## amorphous InGaZnO4 bearing 6.9 OH groups per square nanometer, C atom (bonded to H and 2 C, and to Ga of the surface) of intact adsorbed InCp, coverage 0.86 × 10¹⁴ cm⁻²
HSE06 ΔSCF on r2SCAN+rVV10 geometries results
remark: its lab check passed, but had no case like this; one small patch, and a learned potential made the glass; the surface is metastable, as it has a lower form; partly dissociated, with a bond stretched by over 18%
core-level C 1s binding energy (from the vacuum level of the adsorbate-free surface, calibrated to one measured line): 288.66 eV

## clean Rh(111), C atom (bonded to 3 H and C; one of 2 alike) of intact adsorbed acetone, coverage 1.01 × 10¹⁴ cm⁻²
PBEsol ΔSCF on r2SCAN+rVV10 geometries results
core-level C 1s binding energy (from the Fermi level, calibrated to one measured line): 283.89 eV

## bare NiSi(010), in the setting Pnma, whose b is the shortest axis, C atom (bonded to H and 2 C, and to Si of the surface) of intact adsorbed MgCp2, coverage 0.89 per nm²
r2SCAN ΔSCF on r2SCAN+rVV10 geometries results
remark: its lab check passed, but had no case like this; the thin slab distorts; the surface is metastable, as it has a lower form; partly dissociated, with a bond stretched by over 18%; at best metastable, as a reacted form is lower
core-level C 1s binding energy (from the Fermi level, calibrated to one measured line): 284.37 eV

## O(2×1)/Mo(110) with threefold-hollow adsorption at θ_O = 0.5, C atom (in C5O5W; bonded to O and W; one of 5 alike) of reacted W(CO)6 (split into C5O5W (on Mo and O) and CO (on Mo)), coverage 0.89 × 10¹⁴ cm⁻²
r2SCAN ΔSCF on r2SCAN+rVV10 geometries results
remark: its lab check passed, but had no case like this; other products may be lower
core-level C 1s binding energy (from the Fermi level, calibrated to one measured line): 286.13 eV